Computed values

crystal & symmetry & system & method & V/N [Å³/atom] \\
\hline
Ca2Co17 & R-3m & - & r²SCAN & 13 \\
Ni$_{3}$CoMg$_{2}$ & P6$_{3}$/mmc, hexagonal & - & r²SCAN & 13 \\
LiInO$_{2}$ (lithium indium oxide) & I4$_{1}$/amd, tetragonal & - & HSE & 11 \\
Y$_{8}$AlSi$_{2}$O$_{20}$As & P1, triclinic & - & r²SCAN & 14 \\
Ni$_{2}$La$_{2}$O$_{5}$ & C2/c, monoclinic & - & r²SCAN+U & 13 \\
BiSbSe2S2 & Cmc21 & - & r²SCAN+rVV10 & 26 \\
TaMg$_{2}$BO$_{6}$ & Pnma, orthorhombic & - & r²SCAN & 10 \\
Co$_{5}$MnGeSi & Pmmn, orthorhombic & - & r²SCAN & 11 \\
W$_{16}$Nb$_{4}$Ta$_{14}$CsS$_{4}$ & P4/mmm, tetragonal & - & r²SCAN & 18 \\
Bi$_{6}$Rh & R$\bar{3}$m, rhombohedral & - & r²SCAN+rVV10 & 31 \\
Al$_{4}$Cu$_{3}$O$_{8}$ & P2$_{1}$/c, monoclinic & - & r²SCAN+U & 10 \\
MgSnO3 & Ibca & no spin & HSE & 11 \\
SrRuO3(O2) & P-1 & - & r²SCAN+U & 15 \\
CuMo$_{18}$Ta$_{17}$C$_{18}$ & P3m1, trigonal & spin polarisation off & r²SCAN & 13 \\
InRu$_{2}$Y$_{2}$ & P4/mbm, tetragonal & - & r²SCAN & 21 \\
In2SeS2 & R3m & - & r²SCAN+rVV10 & 25 \\
AlScMgO$_{4}$ & P2/m, monoclinic & - & r²SCAN & 11 \\
ordered Hf$_{0.2}$Ti$_{0.8}$N & P6$_{3}$/mmc, hexagonal & - & r²SCAN & 10 \\
CaSnSeS & R3m & - & r²SCAN+rVV10 & 25 \\
Sb2As2OSe2S3 & P-1 & - & r²SCAN+D4 & 25 \\
AlMn$_{3}$N & Pm$\bar{3}$m, cubic & - & r²SCAN+rVV10 & 12 \\
V17Fe3Sb16 & P2 & - & r²SCAN & 20 \\
Cs$_{2}$GeSb$_{2}$ & Ibam, orthorhombic & - & r²SCAN+rVV10 & 43 \\
Be2HfN2 & P63/mmc & - & r²SCAN & 8 \\